Computed values

Task: estimate the r2SCAN+rVV10 result for Sb2AsSe2 [C2/m, #12].
Answer: density 5.95 g/cm³, energy above competing phases -4 meV/atom and cohesive energy 3.01 eV/atom

Task: estimate the r2SCAN+rVV10 result for half-Heusler ScPdSb [F-43m, #216].
Answer: density 7.19 g/cm³, energy above competing phases -187 meV/atom and cohesive energy 4.96 eV/atom

Task: estimate the r²SCAN result for Be2SiC2 [P-4m2].
Answer: density 2.87 g/cm³, energy above competing phases 241 meV/atom and cohesive energy 5.55 eV/atom

Task: estimate the r²SCAN result for Fe7Al3 [R-3m, #166].
Answer: density 6.41 g/cm³, energy above competing phases 72 meV/atom, cohesive energy 4.48 eV/atom and states at Fermi level 0.99 per eV per atom